1. RhGaO4 (space group I41md): r²SCAN E$_{form}$ -1.25 eV/atom
2. Ga$_{2}$InP$_{3}$(100) (space group C2, no. 5), 17.7 Å film: r²SCAN+D3(BJ)-ATM+SOC ionization potential 5.40 eV
3. La2Pt2Si3Ge (space group Amm2): PET-MAD-S 1.6 (machine-learned potential) Hill shear modulus 46.27 GPa, Young's modulus (Voigt–Reuss–Hill average) 119.5 GPa, maximum phonon frequency at Γ (simulation cell) 328.7 cm⁻¹, ΔH$_{mix}$ relative to LaPtGe$_{2}$ (Cmcm) and LaPtSi$_{2}$ (Cmcm) -18.81 meV atom⁻¹, ν$_{H}$ 0.291, v$_{L}$ (polycrystal) 4.283 km/s
4. Ru2GeSi (space group Fm-3m), Co substituting for Ru, 1 in 16: HSE substitution energy E$_{sub}$ 1.90 eV
5. YLuNb2O8 (space group P2), neutral Nb vacancy (site 2 of 2), 24-atom cell: GGA-PBEsol net magnetic moment of the simulation cell (spin only) 5 Bohr magnetons, largest single-site spin moment (m$_{max}$) 0.857 Bohr magnetons
6. Ge2C (space group P21), neutral C vacancy (site 2 of 2), 24-atom cell, Ge-rich: PET-MAD-S 1.6 (machine-learned potential) formation energy E$_{f}$ 2.32 eV
7. AgCsS$_{3}$(110) (space group C2/c, no. 15), 10.3 Å film: r²SCAN+D3(BJ) (remark: doubtful: a label or description may not fit the structure that was computed) ionization potential 4.86 eV
8. Au$_{3}$InAg$_{12}$ (space group Fmm2, no. 42): MACE-MPA-0 (machine-learned potential) compression modulus 82 GPa
9. In$_{2}$AuCa(010) (space group Cmcm, no. 63), 10.8 Å film: r²SCAN surface formation energy 0.69 J/m²
10. Co2NiCu3 (space group P3m1), (11-20) surface, 4.9 Å film: r²SCAN work function 4.40 eV
11. GaPd$_{2}$LaGe (space group P4/nmm, no. 129): rev-vdW-DF2 theoretical energy gap 0.00 eV
12. Sn$_{4}$MoNb (space group I4/mcm, no. 140), Bi-for-Sn substitution (BiSn), 1 in 16: WC average DOS within approximately ±0.4 eV of the Fermi level 0.599 states/eV per atom
13. antifluorite Mg$_{2}$C(111), 15.7 Å film: GW (G0W0@r²SCAN) theoretical direct gap E$_{g}$,dir 1.708 eV
14. Mo$_{5}$Ta$_{7}$W$_{4}$ (space group P$\bar{4}$3m, no. 215): r²SCAN E$_{form}$ -0.14 eV/atom
15. Ta10Nb3 (space group P-1): r²SCAN average DOS within approximately ±0.4 eV of the Fermi level 1.279 states/eV per atom
16. SrPdMnGe2 (space group I-4m2), (100) surface, 6.4 Å film: r²SCAN average DOS within approximately ±0.2 eV of the Fermi level 0.476 states/eV per atom, spin polarization near the Fermi level -10.37 %, largest single-site spin moment (m$_{max}$) 3.834 Bohr magnetons
17. Al$_{2}$CuNi$_{2}$(11$\bar{2}$0) (space group R3m, no. 160), 6.7 Å film: r²SCAN surface formation energy 1.74 J/m²
18. Ga$_{3}$CuPd$_{4}$Ce$_{2}$ (space group P$\bar{4}$m2, no. 115): GGA-PBEsol magnetic moment 0.15 μB/atom
19. Sr2Au2PAs (space group P-6m2), neutral Au vacancy (next to 3 As), 24-atom cell: LDA theoretical E$_{LUMO}$ − E$_{HOMO}$ 0.000 eV
20. PtSe$_{2}$Br$_{2}$, neutral Br vacancy (VBr) in a sheet, 20-atom cell: HSE thickness between the outermost atoms 4.872 Å, average nearest-neighbor outward relaxation at the defect site 0.058 Å, largest displacement of a host atom 0.182 Å
21. Al4PAs2Sb (space group I-42m), Sn substituting for Al, 1 in 16: r²SCAN unit cell dimension a 5.796 Å, unit-cell parameter c 11.47 Å, average of the 4 shortest interatomic distances from the doping site 2.686 Å, per-atom volume change ΔV/V$_{0}$ 1.455 %
22. AuGaSe2 (space group I-42m), (101) surface, 15.4 Å film: r²SCAN surface formation energy 0.27 J/m²
23. La$_{5}$As$_{4}$S(110) (space group I4/mmm, no. 139), 6.1 Å film: GGA-PBEsol surface formation energy 0.67 J/m²
24. CrTiN (space group P4/nmm, no. 129): HSE theoretical energy gap 0.00 eV
25. Ta2Re4W (space group C2/m): vdW-DF-cx average DOS within approximately ±0.4 eV of the Fermi level 0.675 states/eV per atom
26. alpha-Mg$_{3}$N$_{2}$, F-for-N substitution (FN) (site 1 of 2), 1 in 16: MS2 (remark: doubtful: it includes the strain energy of another functional's geometry) substitution energy E$_{sub}$ -1.21 eV
27. TlCsO$_{2}$ (space group R$\bar{3}$m, no. 166), neutral Tl vacancy (VTl), 28-atom cell, from the pure elements: GGA-PBEsol formation energy E$_{f}$ 5.76 eV
28. Cu$_{5}$Ni (space group P$\bar{3}$m1, no. 164): HSE theoretical energy gap 0.00 eV
29. Sc2Au4ZnGa (space group R-3m), (10-10) surface, 4.0 Å film: r²SCAN average DOS within approximately ±0.2 eV of the Fermi level 0.584 states/eV per atom
30. ordered Hf$_{0.5}$Ti$_{2.5}$NbN$_{4}$ (space group I4/mmm, no. 139), Fe-for-Ti substitution (FeTi) (site 1 of 2), 10% Fe: r²SCAN average DOS within approximately ±0.4 eV of the Fermi level 0.451 states/eV per atom, spin polarization near the Fermi level -3.26 %, net magnetic moment of the simulation cell (spin only) 3.652 Bohr magnetons, largest single-site spin moment (m$_{max}$) 3.316 Bohr magnetons
31. Na6OTe2 (space group P-3m1), (10-10) surface, 5.9 Å film: HSE12s ionization potential 4.93 eV
32. SbTeI (space group C2/m, no. 12), neutral Te-on-Sb antisite (TeSb), 36-atom cell: PBEsol+SOC (remark: doubtful: the moment doesn't fit the electron count, so bands are partly filled on this k-mesh) net magnetic moment of the simulation cell (spin only) 0.817 Bohr magnetons, largest single-site spin moment (m$_{max}$) 0.164 Bohr magnetons, largest absolute orbital contribution to an atom's magnetic moment 0.029 Bohr magnetons